crystal & symmetry & case & method & remark & result \\
\hline
individual W adatom on Cu(111) at +1.5% (tensile) in-plane biaxial strain & - & - & RPBE & not checked against measurements & hopping diffusion barrier E_hop along the lowest-barrier direction 0.015 eV \\
Ge(110), with one H on each top Ge atom, after replacing 8.8 H per nm² by Br & - & removal of one surface atom as GeBr(g), 1.36 nm² cell & RPBE//r²SCAN+rVV10 & not checked against measurements; a rebuilt layer, which a real surface needn't reach; an upper bound & removal energy at the easiest site found, with any ligands taken from the surface 2.39 eV \\
reaction Rh(hfac)(CO)2* + H* → Rh(CO)2* + Hhfac* on Rh(111) precovered with 7.6 H per nm² & - & 1.57 nm² cell, Hhfac: hexafluoroacetylacetone (enol), hfac: hexafluoroacetylacetonate & harmonic transition-state theory on r²SCAN+rVV10//rev-vdW-DF2 & the same calculation in rev-vdW-DF2 missed its lab check on clean surfaces' barriers; the barrier may be too low, as DFT didn't follow the whole path; DFT didn't follow the whole path; the slab's lower magnetic state isn't used; may be too fast, as any rise to the separated fragments isn't counted & log10 of the site-normalized forward rate constant in s⁻¹ at unit coverages, 200 °C -0.3; log10 of the site-normalized forward rate constant in s⁻¹ at unit coverages, 300 °C 2.2; log10 of the site-normalized forward rate constant in s⁻¹ at unit coverages, 400 °C 3.9 \\
amorphous In-Zn-O with In:Zn = 1:5 & - & O atom (bonded to 4 Zn; 3.93 Å from the defect) at interstitial H (charge -1; as a hydroxyl; nearest metals Zn at 2.4 Å, Zn at 2.4 Å, Zn at 2.4 Å, Zn at 2.6 Å and Zn at 2.7 Å) & r²SCAN & such values missed their lab check; a learned potential made the glass; metals trap two of the electrons, and in HSE06 such forms are almost never as stable as charge +1; includes a lasting rearrangement of the glass; the sign means little, as η is near 1 & ¹⁷O quadrupolar coupling constant C_Q -1.48 MHz; electric-field-gradient (EFG) asymmetry η 0.97 \\
amorphous In-Ga-Zn-O (In:Ga:Zn = 1:3:6) & - & Ga atom (bonded to 4 O; 3.45 Å from the defect) at interstitial H (charge +1; as a hydroxyl; nearest metals Zn at 2.3 Å, Zn at 2.4 Å, Zn at 2.8 Å, Zn at 2.9 Å and In at 2.9 Å) & r²SCAN & such values missed their lab check; a learned potential made the glass; the sign means little, as η is near 1 & ⁷¹Ga QCC (C_Q) 19.4 MHz; electric-field-gradient (EFG) asymmetry η 0.99 \\
corundum (alumina) & - & Na_Al, charge +1, spin 3/2, about C3 symmetry, nucleus: O with 4 Al at 1.87 to 2.03 Å, 2.17 Å from the atom with the most spin, mean of 3 alike & DD-PBE0 on HSE06 geometries & the ground state is unsure & isotropic ¹⁷O hyperfine constant A_iso -19.4 MHz; uniaxial hyperfine constant b of the oxygen-17 nucleus (A∥ = a + 2b) -16.6 MHz; CQ(¹⁷O) -5.34 MHz; N↑ − N↓ in the atom's Voronoi cell 0.293 electrons \\
gaseous GaC12H26NO3 in the saturated vapor over solid Ga2(C11H23NO3)2(Me)2 (C11H23NO3 has SMILES COCCN(CC(C)(C)[O-])CC(C)(C)[O-]) & - & molecular crystal, space group P-1, 1 formula unit per primitive cell, hypothetical packing copied from the Al analogue & r²SCAN-D4//rev-vdW-DF2 & the same calculation in rev-vdW-DF2 missed its lab check on differences between like compounds; melting and decomposition are ignored; this method overstates metal-organics' vapor pressures, on average over tenfold & yi at T_sat(1 Torr) 0.10 \\
monoclinic zirconia & - & Se_O, charge +3, spin 1/2, on the O site with 3 Zr at a mean 2.09 Å, about C1 symmetry, nucleus: O with 4 Zr at 2.11 to 2.33 Å, 3.07 Å from the atom with the most spin & r²SCAN on HSE06 geometries & this charge is never the stable one; in a test radical the isotropic part was over 25% off the all-electron value & isotropic ¹⁷O hyperfine constant A_iso -5.57 MHz; uniaxial hyperfine constant b of the oxygen-17 nucleus (A∥ = a + 2b) -2.52 MHz \\
hydroxylated monoclinic HfO2(-111), with 2.3 terminal OH and 2.3 bridging OH per nm² & - & surface Hf atom (bonded to 5 O, and to Cl of the adsorbate; 1.6 Å below the adsorbate-free surface's top heavy atom) beside intact adsorbed WCl6, coverage 0.76 per nm² & PBEsol ΔSCF on r²SCAN+rVV10 geometries & its lab check passed, but had no case like this; its calibration, in a metal, may not carry over; at best metastable, as a reacted form is lower; a bond of the surface opens; less sure for a transition metal in a compound & Hf 4f7/2 core-level binding energy (CLBE, from the surface's pre-adsorption vacuum level, aligned to one measured peak) 21.12 eV \\
indium phosphide (InP) & - & Rh_In, overall spin moment 1 μB when the defect charge is +1, 2 μB when it is 0 & HISS & the spin is unsure & configuration-coordinate difference ΔQ between the q = +1 and q = 0 equilibrium geometries 2.52 amu^½ Å; largest atom displacement on changing charge state, +1/0 0.13 Å \\
clean GaP(110) surface & - & etch step HF(g) → F (on 1 Ga) + H (on 1 P) (HF splitting its H-F bond, starting over Ga and P), cell area 1.25 nm² & ωB97M-V//r²SCAN+rVV10 & not checked against measurements & E_ads before reaction (negative = bound) -0.59 eV; energy of the product relative to the separated reactants -0.95 eV; energy change for the same dissociation on going from isolated reactants to the most stable product identified (whose bonding need not match the equation) -1.19 eV \\
gaseous TiCpF2 & - & name: (cyclopentadienyl)difluorotitanium & binary-encounter-Bethe (BEB) theory on G0W0 levels//ωB97X-D3(BJ) & not checked against measurements & peak total electron-impact ionisation cross-section 16.9 Å²; electron energy E_max at peak ionization cross section 86 eV \\
4H-silicon carbide & #186 & Ti_Si–S_C center, 4H polytype, charge 0, spin 1, on the quasi-cubic site of C and the quasi-cubic site of Si, about C3v symmetry, nucleus: Si with 4 C at 1.81 to 1.91 Å, 3.17 Å from the atom with the most spin, mean of 6 alike & PBEsol on HSE06 geometries & the isotropic part lacks core polarization & Fermi-contact hyperfine coupling a for silicon-29 -6.36 MHz; ²⁹Si dipolar hyperfine coupling T (A∥ = a_iso + 2T) -0.38 MHz \\
NaCl-type ZnO with 1 Be substituted for Zn per 16 formula units & - & R3m, fully optimized at zero pressure, pseudocubic axes ordered a ≤ b ≤ c, single-domain fixed-cell response at 0 K & r²SCAN+rVV10 with PBEsol's Born charges and ε∞ & this method missed its lab check & smallest principal value of the zero-frequency dielectric tensor 21.4; intermediate principal static dielectric constant 22.1; max. principal static k-value 22.1 \\
decomposition of chemisorbed or physisorbed HfNI3 to surface-bound HfNI2 and I on Hf/N-terminated HfN(100) & - & - & rev-vdW-DF2 & the saddle has no imaginary mode on a rigid slab & d(Hf–I) at the transition state for the bond being cleaved 4.90 Å; total net Bader charge of the adsorbed species in the TS geometry -1.39 e; ΔZPE‡ (forward) 0.00 eV \\
niobium trialuminide (Al3Nb) & #139 & added Nb atom, on the Al sublattice, displacing the host Al, D0_22 type & RPBE + dilute-defect thermodynamics & not checked against measurements; may not be converged with the cell's size & E_f,eff (low T, stoichiometric composition) 5.86 eV \\